Calculated properties

## cubic Y2O3, Ni incorporated on the Y sublattice (Ni_Y), charge 0, spin 1/2, on the Y site with 6 O at a mean 2.28 Å, about Ci symmetry, nucleus: Ni with 4 O at 2.00 Å, part of the defect and with the most spin
DD-PBE0 on HSE06 geometries results
remark: transition-metal guests' couplings missed their lab check; much of the isotropic part may be the PAW potential's error; the orbital term is left out, and may be large
Fermi contact term for ⁶¹Ni: 5.92 MHz

## gas-phase protolysis TiCpCl3 + HI → TiCl3I + CpH
ωB97M-V//ωB97X-D3(BJ) results
ratio of the Eckart tunneling-corrected to the uncorrected rate constant for the highest TS at 100 °C: 1.1
ratio of the Eckart tunneling-corrected to the uncorrected rate constant for the highest TS at 200 °C: 1.1
ratio of the Eckart tunneling-corrected to the uncorrected rate constant for the highest TS at 300 °C: 1
ratio of the Eckart tunneling-corrected to the uncorrected rate constant for the highest TS at 400 °C: 1